{"compound": "SrAgIn2Sn", "space_group": "I4mm", "system": "(100) surface, 4.6 Å film", "method": "GGA-PBEsol", "work function [eV]": 3.98}
{"compound": "NaPt3O4", "space_group": "No. 223", "system": "Pd-for-Pt substitution, 1 in 12", "method": "r²SCAN", "DOS near EF (about ±0.4 eV) [states/eV per atom]": 0.201}